DFT results

Within r²SCAN, trigonal La2MoO6 (space group P-3, trigonal) is found to have a proportion of the positive part of the thermal expansion coefficient α at room temperature cancelled by phonons with Grüneisen parameter γ < 0, from the r2SCAN functional of 0.00 %.